HfSeTe (P-6m2), substitutional tantalum impurity at the hafnium site (Ta_{Hf}) (next to 6 Se), sublattice concentration 1/8 by rev-vdW-DF2 => D(E) averaged from about 0.4 eV below to about 0.4 eV above E_F 0.560 states/eV per atom
Ca2Pb3Sn3 (P-4m2), substitutional yttrium impurity at the calcium site (Y_{Ca}) (next to 4 Pb and 8 Sn), 25% Y doping by PBE (remark: doubtful) => D(E) averaged from about 0.4 eV below to about 0.4 eV above E_F 0.458 states/eV per atom